With DFT-r2SCAN, we obtain for Pt3P2 in Ibam a density of 13.85 g/cc, a formation energy with respect to competing phases of 123 meV/atom, a cohesive energy per atom of 5.19 eV/atom and a density of states at the Fermi level of 0.22 per eV per atom.

With HSE (33% exact exchange) defect energies in mass action, we obtain for GaAs–GaP alloy (30% GaP) doped with Mg to 10^19.24 cm⁻³, grown at 1000 °C, anion share 0.8 and a hydrogen partial pressure of 10^−2 bar, with a post-growth anneal at 500 °C a log10 of the free hole concentration p in cm⁻³ of 19.19 and a supersaturation expressed as a chemical potential difference of 0.0178 eV.